Simulation summary

According to RPBE on rescaled r²SCAN geometries, P bound to a monovacancy in cubic Mo (Im-3m, no. 229) (exposed to P2 gas at 1 bar, equilibrium vacancy population, compound formation suppressed) (remark: not checked against measurements; beyond the dilute limit, so only a formal value) has a log10 of the phosphorus solubility (atoms per host atom) at 100 °C of 3.9, a log10 of the phosphorus solubility (atoms per host atom) at 400 °C of 0.5 and a log10 of the phosphorus solubility (atoms per host atom) at 800 °C of -1.1.
At the HSE06 on r²SCAN geometries level, an O atom (bonded to 2 In and 1 Ga; 3.54 Å from the defect) at interstitial H (charge -1; as a hydroxyl; nearest metals Ga at 2.4 Å, Ga at 2.5 Å, In at 2.7 Å, Ga at 2.8 Å and In at 3.0 Å) in amorphous In-Ga-O with In:Ga = 3:1 (remark: such values missed their lab check; a learned potential made the glass; it may ionize in a larger cell; metals trap two of the electrons, and in HSE06 such forms are almost never as stable as charge +1; includes a lasting rearrangement of the glass) shows a nuclear quadrupole coupling constant C_Q of ¹⁷O of 5.41 MHz.
At the HSE06 (relaxed in HSE06) level, amorphous gallium zinc oxide (1:1 Ga:Zn) with one O replaced by Cl (O site, originally CN = 3 with r(O–Ga) = 1.83, 1.88 Å and r(O–Zn) = 1.99 Å) (remark: a learned potential made the glass; not checked against measurements; one site in one model; includes a lasting rearrangement of the glass) shows a trap depth Ec − Et (1+/1-) of -0.03 eV.
According to r²SCAN+rVV10//rev-vdW-DF2, an adlayer of atomic Co on Co(0001) (0.85 nm² of surface per periodic cell) (remark: not checked against measurements; lies above a mixture of thinner and denser layers in rev-vdW-DF2; its magnetic state may differ from rev-vdW-DF2's) has a mean formation energy per adsorbate under Co-rich conditions (μ_Co of the bulk solid) at 9.4 nm⁻² of 0.50 eV, a mean formation energy per adsorbate under Co-rich conditions (μ_Co of the bulk solid) at 11.8 nm⁻² of 0.43 eV, a mean formation energy per adsorbate under Co-rich conditions (μ_Co of the bulk solid) at 14.1 nm⁻² of 0.30 eV and a mean formation energy per adsorbate under Co-rich conditions (μ_Co of the bulk solid) at 16.5 nm⁻² of 0.20 eV.
At the LAK on r²SCAN geometries level, an O atom (bonded to 4 In; 3.10 Å from the defect) at an O vacancy (charge +2; the missing O was bonded to 2 In, 1 Ga and 1 Zn; nearest metals Zn at 2.1 Å, In at 2.5 Å, In at 2.5 Å, Ga at 2.7 Å and In at 3.5 Å) in amorphous oxide with a metal composition of In:Ga:Zn = 3:1:1 (remark: such values missed their lab check; a learned potential made the glass; includes a lasting rearrangement of the glass) shows a nuclear quadrupole coupling constant C_Q of ¹⁷O of 5.12 MHz.
At the rev-vdW-DF2//r²SCAN+rVV10 level, the removal of one surface atom as NO(g) on initially clean TiN(100) after adsorption of 11.2 O atoms per nm² (simulation cell with a 0.71 nm² cross-section parallel to the surface) (remark: not checked against measurements; a rebuilt layer, which a real surface needn't reach; an upper bound; the slab may be too thin) shows an E_removal (easiest site found, any ligands from the surface) of 5.21 eV.
According to r²SCAN+rVV10, the reaction CH2CH(CH3)2* → H* + CH2C(CH3)2(g) (β-hydride elimination; the group's β H atom goes to a surface Si atom that is two bonds from its site) at the two atoms of one dimer (Si-CH2CH(CH3)2 and Si-H) on otherwise clean Si(001)-2×1 (2.36 nm² cell) has a ZPE correction to the barrier of -0.17 eV.
According to r²SCAN+rVV10, AlN (wurtzite), Ca content 16.7% and Zr content 16.7% of cation sites ((0001) film, +1% epitaxial strain, one Al32Ca8Zr8N48 SQS supercell) (remark: this method missed its lab check) has a high-frequency dielectric constant perpendicular to the c axis of 5.12 and a high-frequency dielectric constant parallel to the c axis of 5.28.
At the scalar-relativistic PBE0 level, an isolated pair of neutral H and P atoms (lowest electronic state found, head-on collision, by centre-of-mass energy) (remark: not checked against measurements) shows an internuclear separation at closest approach for E = 1000 eV of 0.1138 angstrom and an internuclear separation at closest approach for E = 3000 eV of 0.0518 angstrom.
At the r²SCAN on r²SCAN+rVV10 geometries level, an F atom (in F5W; bonded to W; one of 5 alike) of reacted WF6 (split into F5W (on O) and F (on Si)) on surface of dried amorphous SiO2, with exposed Si atoms under strain and 1.4 free OH per square nanometre (adsorption density 0.69 nm⁻²) (remark: one small patch, and a learned potential made the glass; the surface is metastable, as it has a lower form; other products may be lower; less sure, as electrons probably drifted into a level that the hole pulls down) shows a final-state Bader charge of F, including the core-hole charge of 0.07 e and a core-hole-induced increase in the adsorbate's Bader electron count (overestimates CT) of 0.20.
At the rev-vdW-DF2//r²SCAN+rVV10 level, HBr/In2O3(111) (bixbyite phase, coverage 10.1 nm⁻², clean starting surface) (simulation cell with a 1.78 nm² cross-section parallel to the surface) (remark: a rebuilt layer, which a real surface needn't reach) shows a ΔV_vac relative to the unmodified surface, referenced to the bulk-like potential in the slab interior of 1.43 eV.
At the DFT-HSE06 level, interstitial N in a stack of monoclinic HfO2(001) between TaC(001) electrodes (2.0 Å from the electrode's outer plane at interface 1, 7.5×10¹³ per cm²) (remark: one site in one model; the defect moves or rebonds away from this site; another form of the defect shifts it differently; only its sign was checked against measurements) shows an electron Schottky barrier shift (positive if the effective work function rises) of 0.45 eV.
At the DFT-HSE06 level, a vacancy of P in zinc-blende GaP (F-43m) (charge 0, spin 1/2, about Cs symmetry) (remark: this charge is never the stable one) shows a total gallium spin population of 0.65 electrons and a total phosphorus spin population of 0.35 electrons.
According to a collision-limit estimate on ωB97M(2)//PBE0-D3(BJ) with Lindemann falloff, the gas-phase reaction Al(CH3CH(CH2)CH3)Br2 → Al(CH3CH(CH2)CH3)Br + Br (remark: not checked against measurements) has a log10 of the upper-bound rate coefficient in s⁻¹ (300 °C, 100 Pa N2 buffer gas) of -22.1.
At the r²SCAN+rVV10 level, the etch step (*Ge)(*GeH)(*Si)Si(OH) + H2O(g) → (*Ge)(*Si)Si(OH)2 + *GeH2 (H2O breaking the Si-Ge dimer bond) on Si0.5Ge0.5(100)-2×1 with one H saturating the dangling bond of each dimer atom (initial coordination shell of Si: O at 1.66 Å, Si at 2.36 Å, two Ge at 2.40 and 2.46 Å, rupture of the 2.46 Å bond, supercell area 1.22 nm²) (remark: one random arrangement of the alloy) shows a Si-O distance at the transition state (a bond that the reaction forms) of 1.92 Å, a Ge-H distance at the transition state (a bond that the reaction forms) of 2.37 Å, an oxygen–hydrogen separation in the transition state for the bond that breaks of 0.99 angstrom and a silicon–germanium separation in the transition state for the bond that breaks of 3.09 angstrom.
According to ωB97M-V//ωB97X-D3(BJ), the gas-phase dissociative ionization e⁻ + 1-C4F8 → C2F5⁺ + C2F3 + 2 e⁻ (parent molecule: octafluoro-1-butene) has a 0 K thermochemical threshold energy of 13.77 eV.
According to r²SCAN+rVV10, single Rh atom on freestanding 1T-HfSe2 monolayer with one Se vacancy in the top Se layer (adsorbed from above) (remark: this method missed its lab check) has a Δz from the sheet mid-plane (positive upward) of 1.54 angstrom.
According to r²SCAN+rVV10, initially bare β-Si3N4(10-10), after adsorbing 6.8 HCl per nm² (1.32 nm² cell) (remark: a rebuilt layer, which a real surface needn't reach) has a mean QTAIM (Bader) atomic charge in the starting surface, surface N subsequently bonded to 1 added H of -2.32 e, a mean QTAIM (Bader) atomic charge of surface N in the modified surface, 1 added H attached of -2.02 e, a ⟨d(N–Si)⟩ of the intact back bonds before modification for surface N bonded to 1 of the added H atoms of 1.663 angstrom and a post-modification average N–Si back-bond distance (unbroken bonds) at surface N sites with 1 added H of 1.704 angstrom.
At the B2GP-PLYP-D3(BJ)//ωB97X-D3(BJ) level, the gas-phase ion-pair formation e⁻ + Ta(NtBu)H3 → Ta(NtBu)H2⁺ + H⁻ + e⁻ (remark: not checked against measurements) shows a 0 K thermochemical threshold energy of 9.68 eV.
According to DFT-PBEsol, rhodium at a substitutional site in cubic C (Fd-3m, no. 227) (in the q = +1 charge state) (remark: from a small supercell, whose images affect the defect strongly) has an on-site IFC of Rh (isotropic) of 43.7 eV/Å².
At the transition-state theory on rev-vdW-DF2//r²SCAN+rVV10 level, the reaction [C4H9S]* + MoCl5 → Cl* + [C4H9S]MoCl4 at a full inhibitor layer of butanethiol (bound by BuSH + OH* → C4H9S* + H2O; 3.1 per nm²) on amorphous Ta2O5 with 4.7×10¹⁴ OH/cm² (1.27 nm² slab cell, gas phase at 10 Pa) (remark: not checked against measurements; a higher saddle may lie on the way; from a constrained structure, not a true saddle; one patch of a glass that a learned potential made; other bonds change too; the products lie above the transition state; the slab has a lower form; with estimated vibrations) shows a log10 of the reaction probability at 400 °C of 0.0.
At the B3LYP-D4/C-PCM level, the second intermediate in the aqueous cleavage of the Si-Ge bond of Si(OSiH3)2(GeH3)-GeH3 (a cluster model of SiGe under its native oxide) by HF2⁻ (3 further explicit waters, etchant at 1 mol/L, associative path; at this point: with the bond broken and a new group on the center) shows a Si-Ge bond distance (bond to the leaving group) of 4.129 angstrom, a Si–F distance to the incoming group of 1.626 angstrom and an angle between the newly formed bond and the leaving-group bond of 169 deg.
According to ωB97X-D3(BJ), gaseous GeCl3(OH)⁻ (doublet, anion of: trichloro(hydroxy)germane) has a ZPE of 0.464 eV, a lowest harmonic vibrational wavenumber of 68 cm⁻¹ and a highest harmonic vibrational frequency of 3865 cm⁻¹.
According to ωB97M-V//ωB97X-D3(BJ), the gas-phase reaction SiCl(CH3)3 + Si(NH2)4 → Si(CH3)3(NHSi(NH2)3) + HCl (second reactant: a molecular model of an amino group; surface modeled: silicon nitride) (remark: not checked against measurements) has a relative enthalpy ΔH of the singlet TS in step 2 of 2 at 298 K (separated reactants as zero) of 6.6 kJ mol⁻¹.